Calculated properties

Calculations on Pb-doped InGaZnO4 (R3m, 11.1% of Zn sites substituted, 1.4×10²¹ cm⁻³) (ordered uncharged dopants in a crystal with separate gallium and zinc layers, r2SCAN-optimized lattice of the undoped material, spin-orbit effects ignored) with LAK on r²SCAN geometries (remark: not checked against measurements) yield a calculated mean energy of the in-gap dopant band (VBM = 0) of 1.27 eV, a calculated lower edge of the impurity band (IB) in the bandgap relative to E_V of 0.95 eV, a calculated E_top − E_VBM for the impurity band in the gap of 1.35 eV, an electron filling of the in-gap dopant band of 100 %, a percentage lead character of the dopant-induced band in the gap of 28 % and a percentage of the dopant-induced band in the gap residing on the atoms next to lead of 53 %.